DFT results

Task: estimate the HSE06 result for PI₃ in #173.
Answer: calculated energy band gap 2.94 eV

Task: estimate the r2SCAN+rVV10 result for RuWO₅ in #2.
Answer: E_f -1.83 eV atom⁻¹

Task: estimate the r²SCAN result for CsCe(BN₂)(CN₂) in #2.
Answer: density 3.96 g/cm3, formation energy with respect to competing phases 169 meV per atom and E_coh 5.60 eV atom⁻¹

Task: estimate the HSE06 result for KGaTe₂ in #122.
Answer: magnetic moment per atom 0.00 μ_B/atom